{"formula": "triclinic La₂O₉W₂", "sg": "P1̄, #2", "case": "Mg_La, site 2i at 0.34 0.85 0.74, in the growth that favours it most", "xc": "r²SCAN with HSE06 band edges", "remark": "further charges may be stable", "midgap formation energy [eV]": 1.92}
{"formula": "(100)-oriented monoclinic MoNbO₆Sr₂ surface", "sg": "C2/m, #12", "case": "terminated by 2 O over NbMo, from the bulk band edges", "xc": "r²SCAN+U", "ionisation energy [eV]": 4.13}
{"formula": "monoclinic F₅LiTi", "sg": "C2/c, #15", "case": "O_F, site 4e at 0 0.93 0.25", "xc": "r²SCAN with HSE06 band edges", "remark": "further charges may be stable", "photoluminescence linewidth at 300 K for recombination of a conduction-band electron with the defect in charge state 0 [eV]": 0.99}
{"formula": "Li2PdI6", "sg": "P-31m", "xc": "r²SCAN+rVV10", "ionisation energy I of the free-standing layer [eV]": 6.39, "monolayer electron affinity [eV]": 5.48, "monolayer thickness t (top to bottom atomic plane) [angstrom]": 3.19, "relaxation strain of the exfoliated layer [%]": 0.3, "bulk layer spacing d [angstrom]": 6.83, "shortest interlayer contact distance d_min [angstrom]": 4.24}
{"formula": "(0001)-oriented rhombohedral C₄NSc₈ surface", "sg": "R3̄m, #166", "case": "terminated by half a plane of N over 3 Sc", "xc": "r²SCAN", "E_surf [J/m2]": 1.35}
{"formula": "β-AsLiSe₂", "case": "Co_Li", "xc": "r²SCAN with HSE06 band edges", "remark": "further charges may be stable", "no. of unpaired e⁻ (charge +2)": 2, "no. of unpaired e⁻ (charge +1)": 3, "no. of unpaired e⁻ (charge 0)": 2}
{"formula": "ferroelectric orthorhombic hafnium oxide", "case": "Hᵢ", "xc": "r²SCAN", "trap level E_t − E_v (+/-) [eV]": 3.23}
{"formula": "Ga3AlP4", "sg": "I-42m", "case": "(110) surface, ending in Ga2P2 over GaAlP2, from the bulk band edges", "xc": "r²SCAN", "ionisation energy [eV]": 5.67}
{"formula": "PdU2S4", "sg": "Fdd2", "case": "(011) surface, ending in S over Pd", "xc": "r²SCAN", "workfunction [eV]": 4.98}
{"formula": "(110)-oriented orthorhombic Ge₇Sc₃ surface", "sg": "Cmmm, #65", "case": "terminated by half a plane of Ge over Ge and Sc", "xc": "r²SCAN", "workfunction [eV]": 4.22}
{"formula": "orthorhombic BeHgSe₂", "sg": "Pna2₁, #33", "case": "Se_Hg, in the growth that favours it most", "xc": "r²SCAN with HSE06 band edges", "charge-state +2 formation energy (E_F at the VB maximum) [eV]": 0.83, "charge-state +1 formation energy (E_F at the VB maximum) [eV]": 0.97, "charge-state 0 formation energy (E_F at the VB maximum) [eV]": 1.39, "charge-state -1 formation energy (E_F at the VB maximum) [eV]": 2.98, "charge-state -2 formation energy (E_F at the VB maximum) [eV]": 4.20}
{"formula": "(102)-oriented tetragonal CuEuOSe surface", "sg": "P4/nmm, #129", "case": "terminated by CuO over Se", "xc": "r²SCAN", "sphere-integrated magnetic moment of the topmost europium atoms [μ_B]": 6.17}
{"formula": "Cu₂Zn₀.₇₅Mg₀.₂₅SiS₄", "sg": "Pmn2₁, #31", "case": "random-alloy phase", "xc": "r²SCAN", "average Zn–S nearest-neighbor distance [angstrom]": 2.35, "average Mg–S nearest-neighbor distance [angstrom]": 2.44}
{"formula": "(100)-oriented olivine-type Mg₂Se₄Si surface", "case": "terminated by Mg over 2 Se, from the bulk band edges", "xc": "HSE06", "EA [eV]": 3.94}
{"formula": "C40 tantalum disilicide", "case": "Pt as a dilute alloying solute", "xc": "r²SCAN", "remark": "it replaces Si", "ΔH_soln (at solute saturation) [eV]": 1.45, "solute-induced volume change [Å³ per solute atom]": 5.9}
{"formula": "(010)-oriented orthorhombic chromium monoboride surface", "case": "terminated by Cr over B", "xc": "r²SCAN", "sphere-integrated magnetic moment of the topmost chromium atoms [μ_B]": 2.28}
{"formula": "(001)-oriented tetragonal As₄Be₂GeSi surface", "sg": "I4̄, #82", "case": "terminated by half a plane of As over BeSi and, on the other side, terminated by half a plane of As over BeGe", "xc": "r²SCAN", "mean surface energy γ [J/m2]": 1.17, "surface LUMO depth below the bulk conduction band minimum [eV]": 0.33, "average tensile surface stress (τ_11 + τ_22)/2 [N/m]": 0.9}
{"formula": "cubic CCo₃Ga", "sg": "Pm3̄m, #221", "case": "V_Ga⁰, Ga-rich", "xc": "r²SCAN", "E_f (unrelaxed) [eV]": 2.54, "Δμ_tot [μ_B]": -0.8}
{"formula": "(101)-oriented orthorhombic IrRhY surface", "sg": "Imma, #74", "case": "terminated by half a plane of Y over Ir", "xc": "r²SCAN", "workfunction [eV]": 3.70}
{"formula": "tetragonal Al₂MoO₆", "sg": "P4₂/mnm, #136", "case": "Mg_Al", "xc": "r²SCAN with HSE06 band edges", "remark": "further charges may be stable", "photoluminescence linewidth at 300 K for recombination of a conduction-band electron with the defect in charge state 0 [eV]": 0.62}
{"formula": "YCuTe2", "sg": "P3m1", "case": "Te vacancy, site 1b at 1/3 2/3 0.75, in the growth that favours it most", "xc": "r²SCAN+rVV10 with HSE06 band edges", "remark": "further charges may be stable", "midgap formation energy [eV]": 2.96}
{"formula": "KTlO2", "sg": "R-3m", "case": "Ba on K's site", "xc": "HSE06", "remark": "further charges may be stable", "trap level E_t − E_v (+/0) [eV]": 2.05, "trap depth E_c − E_t (+/0) [eV]": 0.03}
{"formula": "(010)-oriented orthorhombic AuIn₂Na surface", "sg": "Cmcm, #63", "case": "terminated by Na over 2 In", "xc": "r²SCAN", "E_surf [J/m2]": 0.51}
{"formula": "(100)-oriented monoclinic BiS₃Sc₆ surface", "sg": "P2₁/m, #11", "case": "terminated by Bi over Sc", "xc": "r²SCAN", "surface relaxation Δz of the outer Bi atoms (relative to the slab center, outward positive) [angstrom]": -0.18}